Computed values

1. lone CH4 molecule on free-standing monolayer h-BN with a 13-atom three-ring hole centred on one B, each of its 9 rim atoms carrying one H, at the transition state for passing through: r²SCAN+rVV10 maximum displacement d_max of any atom in the sheet 0.60 Å, deformation energy E_def of the sheet 0.00 eV, net spin moment 0.00 μB